| compound | symmetry | system | method | remark | substitutional energy [eV] |
|---|---|---|---|---|---|
| monoclinic SnLa<sub>2</sub>SrO<sub>6</sub> | P2<sub>1</sub>/c | indium substituting for tin (InSn), site fraction 1/4 | MS1 | doubtful: it includes the strain energy of another functional's geometry | 1.59 |
| Ir2Co3 | I4/mmm | Fe substituting for Ir, 1 in 10 | r2SCAN | doubtful: it relaxed to a cell whose proportions differ from the given one's by over 8% | -0.38 |